Calculated properties

1. the reaction C2H6* → C2H5* + H* on Ru(10-11): optB88-vdW//rev-vdW-DF2 (remark: the same calculation in rev-vdW-DF2 missed its lab check) activation barrier from the adsorbed reactant 0.59 eV, energy of the transition state relative to the gas-phase reactant 0.20 eV
2. non-crystalline Al2O3 with 7.2 surface OH groups per square nanometer, reaction OH* + Hacac → acac* + H2O (Hacac = acetylacetone (enol)), 1.11 nm² cell: HSE06-D3(BJ)//r2SCAN+rVV10 (remark: not checked against measurements; one patch of a glass that a learned potential made; other bonds change too; the slab has a lower form) reaction energy (from the separated reactants to the adsorbed products) -1.05 eV, reaction energy (from the separated reactants to the separated products) -0.29 eV, desorption energy of the gaseous product 0.76 eV
3. InGaZnO4 (P2/m), interstitial Ga, Ga and Zn ordered in rows, charge +2, spin 1/2, about Cs symmetry, nucleus: In with 4 O at 2.07 to 2.12 Å, 2 Ga at 2.47 to 2.92 Å and 2 Zn at 2.89 Å, part of the defect and with the most spin: hybrid DFT (HSE06) (remark: this charge is never the stable one) quadrupole coupling eQVzz/h of ¹¹⁵In -150 MHz, field-gradient asymmetry η 0.18, net spin on the atom (in its Voronoi cell) 0.210 electrons, net s spin on the atom (in its PAW sphere) 0.126 electrons, net p spin on the atom (in its PAW sphere) 0.060 electrons, net d spin on the atom (in its PAW sphere) 0.016 electrons
4. amorphous In-Ga-Zn-O (In:Ga:Zn = 2:1:1), Zn atom (bonded to 3 O; to 4 O without the defect; 2.58 Å from the defect) at an O vacancy holding two H (charge +2; as one H on metal and a hydroxyl; the missing O was bonded to 2 In and 2 Zn; nearest metals Zn at 1.9 Å, In at 2.2 Å, In at 2.2 Å, Zn at 2.6 Å and Zn at 3.5 Å): LAK on r2SCAN geometries (remark: such values missed their lab check; a learned potential made the glass) quadrupole coupling C_Q of ⁶⁷Zn 58.9 MHz
5. titanium-doped wurtzite Al0.67Sc0.33N (6.25% of the cation sites) with 2.08% compensating cation vacancies, stress-free, one quasi-random Al28Sc16Ti3N48 cell: DFT (PBEsol) (remark: not checked against measurements) lattice constant a 3.331 Å, lattice constant c 4.766 Å
6. antiparallel PtSe2/GaSe heterobilayer with AbbA CbA stacking (PtSe2 on top), sites lettered from the bottom, anions in capitals, strained to a common lattice: optB86b-vdW (remark: not checked against measurements) valence band maximum relative to the vacuum above -5.571 eV, conduction band minimum relative to the vacuum above -4.491 eV
7. an O dangling bond (backed by two Al) near the interface of amorphous Al2O3 on monolayer MoS2, 2.0 Å into the amorphous Al2O3 from interface 2: HISS (remark: one site in one model; shallow levels aren't counted; the defect moves or rebonds away from this site) stable charge with the Fermi level at the VBM of monolayer MoS2 1 e, stable charge with the Fermi level at the CBM of monolayer MoS2 -1 e
8. TiSi (Pnma), 0.2 at.% excess Ti: PBEsol + dilute-defect thermodynamics (remark: the same calculation in r2SCAN missed its lab check on diffusion in compounds) effective activation energy at 300 °C of diffusion by the Si vacancy, formation plus migration (along c) 3.56 eV, effective activation energy at 300 °C of diffusion by the Ti vacancy, formation plus migration (along c) 7.58 eV, effective activation energy at 300 °C of diffusion by the divacancy, formation plus migration (along c) 5.87 eV, effective activation energy at 300 °C of diffusion by the Si interstitial, formation plus migration (along c) 7.42 eV
9. isolated Mo atom on suspended defect-free single-layer 2H-WSe2, strained 2% biaxially in tension: HSE06+rVV10 on r2SCAN+rVV10 geometries (remark: the same calculation in r2SCAN+rVV10 missed its lab check; the top is a crossing of two electronic states) energy relative to the free atom (at the transition state for passing through) 0.02 eV
10. O vacancy decorated with 2 Cl near the interface of amorphous SiO2 on amorphous InGaZnO4 (model no. 2), 0.5 Å into the amorphous InGaZnO4 from interface 1: hybrid DFT (HSE06) (remark: one site in one model; includes a wider rearrangement of the stack; a lower structure may be missing; not checked against measurements) passivation reaction energy (negative if exothermic) exchanging atoms with Cl2 molecules (Fermi level at mid-gap of amorphous InGaZnO4) -1.05 eV, passivation reaction energy (negative if exothermic) from 2 HCl, releasing H2 (Fermi level at mid-gap of amorphous InGaZnO4) 0.91 eV
11. amorphous Ga-Zn oxide (Ga:Zn = 1:1), Ga atom (neighbours O at 1.83, 1.85, 1.89 and 1.92 Å; nearest metal Zn at 2.93 Å; 4.14 Å from the defect) at an O vacancy (charge +1; the missing O was bonded to 1 Ga and 2 Zn; nearest metals Zn at 1.7 Å, Ga at 1.9 Å, Zn at 2.1 Å, Ga at 3.1 Å and Ga at 3.4 Å): LAK on r2SCAN geometries (remark: not checked against measurements; a learned potential made the glass; the isotropic part lacks core polarization; this form is never the stable one in HSE06) isotropic ⁶⁹Ga hyperfine coupling 47.1 MHz, principal ⁶⁹Ga hyperfine value (smallest in size) 44.5 MHz, principal ⁶⁹Ga hyperfine value (middle in size) 44.8 MHz, principal ⁶⁹Ga hyperfine value (largest in size) 52.0 MHz
12. antipolar orthorhombic Pbca HfO2 with cation fractions of 12.5% gadolinium and 12.5% tantalum, stress-free, one quasi-random Hf24Gd4Ta4O64 cell: DFT (r2SCAN) (remark: not checked against measurements) energy relative to the polar Pca21 phase -10.3 meV per formula unit
13. clean m-HfO2(-111), C atom (bonded to H, 2 C and Hf; one of 5 alike) of intact adsorbed HfCp(NMe2)3, coverage 0.76 per nm²: r2SCAN ΔSCF on r2SCAN+rVV10 geometries (remark: not checked against measurements) core-level C 1s binding-energy shift (relative to C bonded to H, 2 C and Hf in gaseous HfCp(NMe2)3) -0.20 eV, initial-state part of the C 1s shift (relative to C bonded to H, 2 C and Hf in gaseous HfCp(NMe2)3) 0.71 eV, final-state (screening) part of the C 1s shift (relative to C bonded to H, 2 C and Hf in gaseous HfCp(NMe2)3) -0.91 eV
14. diamond cubic Si (Fd-3m), As migration by the vacancy mechanism, path: the lowest for long-range travel, on Si's site, paired with a vacancy of Si, charge 0: DD-r2SCAN (remark: a rival form or path lies close; the same calculation in r2SCAN missed its lab check) lowest principal value of the saddle's elastic dipole less the ground state's orientation average (positive if it expands the crystal) -20.1 eV, middle principal value of the saddle's elastic dipole less the ground state's orientation average (positive if it expands the crystal) -2.2 eV, highest principal value of the saddle's elastic dipole less the ground state's orientation average (positive if it expands the crystal) 3.2 eV
15. wurtzite AlN with Sc on 25% of the cation sites, (0001) film at +3% biaxial strain, one quasi-random Al36Sc12N48 cell, single domain: r2SCAN+rVV10 clamped-ion piezoelectric constant e33 -0.28 C/m², internal-strain part of the piezoelectric constant e33 3.49 C/m², clamped-ion elastic constant C33 346 GPa
16. an isolated pair of neutral Se and Ir atoms, lowest electronic state found, head-on collision, by centre-of-mass energy: scalar-relativistic CCSD(T) (remark: not checked against measurements) distance of closest approach (at 300 eV) 0.922 Å, distance of closest approach (at 1000 eV) 0.682 Å, distance of closest approach (at 3000 eV) 0.505 Å
17. Ge (Fd-3m), undissociated screw dislocation, Burgers vector 1/2⟨110⟩, line along ⟨110⟩, lowest core structure found, dipole array with cores 20 Å apart: dielectric-dependent r2SCAN hybrid on r2SCAN geometries (remark: the same calculation in HSE06 missed its lab check; the cell has little or no gap, so it may not be converged) highest filled level above the bulk valence band (with a bulk gap of 0.59 eV) 0.12 eV, lowest empty level above the bulk valence band (with a bulk gap of 0.59 eV) 0.32 eV
18. h-BN, Co at the B position (Co_{B}): DD-RSH-CAM (remark: less sure for a partly filled d or f shell; a charge may not be stable; this method missed its lab check) transition level above valence band (-1/-2) 6.69 eV, transition level below conduction band (-1/-2) 0.04 eV
19. hexagonal GaN, Al–vacancy defect pair (Al_{Ga}–V_{Ga}), charge -1, spin 1, about C1 symmetry, nucleus: Ga with 4 N at 1.92 to 1.95 Å, 1.93 Å from the atom with the most spin: hybrid DFT (HSE06) (remark: the isotropic part lacks core polarization) isotropic ⁶⁹Ga hyperfine coupling a -48.0 MHz, axial ⁶⁹Ga hyperfine coupling b (A∥ = a + 2b) 1.47 MHz
20. amorphous In-Ga-Zn oxide (In:Ga:Zn = 3:1:2), O atom (bonded to 1 In, 1 Ga and 1 Zn; 2.88 Å from the defect) at an O vacancy (charge +2; the missing O was bonded to 1 In, 1 Ga and 2 Zn; nearest metals Zn at 2.3 Å, In at 2.7 Å, Zn at 2.7 Å, Ga at 2.9 Å and Ga at 3.3 Å): DFT (r2SCAN) (remark: such values missed their lab check; a learned potential made the glass) quadrupole coupling C_Q of ¹⁷O 3.55 MHz, field-gradient asymmetry η 0.81
21. gas-phase electron-impact dissociative ionization e + RhH(PF3)4 → RhH(PF3)3⁺ + PF3 + 2e: PBE0-D3(BJ)//ωB97X-D3(BJ) (remark: not checked against measurements) thermochemical threshold energy at 0 K 9.71 eV
22. the reaction Cu(CH3N(CH3)CH2CH(CH2)O)* → Cu* + CH3N(CH3)CH2CH(CH2)O* on Al-terminated θ-CuAl2(001): harmonic transition-state theory on optB88-vdW//rev-vdW-DF2 (remark: the same calculation in rev-vdW-DF2 missed its lab check on barriers; the surface itself rearranges) log10 of the backward rate constant in s⁻¹ (300 °C, per site at unit coverages) 7.0
23. C (Fd-3m), in biaxial tension in (100), equal strains in the plane, free along its normal: DFT (r2SCAN) volume change (at 24% biaxial strain) 45.9 %, volume change (at 26% biaxial strain) 49.5 %, volume change (at 28% biaxial strain) 53.0 %, volume change (at 30% biaxial strain) 56.5 %, volume change (at 32% biaxial strain) 59.8 %
24. balanced reaction MoO2Br2(g) + 3 CH3CH(CH3)OH(g) ⟶ Mo(s) + 2 H2O(g) + 2 HBr(g) + 3 CH3C(CH3)O(g): RPBE//rev-vdW-DF2 (remark: this method missed its lab check, putting depositions too far uphill) electronic reaction energy 2.64 eV, reaction free energy with each gas at 1 bar (200 °C) 0.00 eV, reaction free energy with each gas at 1 bar (300 °C) -0.47 eV, reaction free energy with each gas at 1 bar (400 °C) -0.93 eV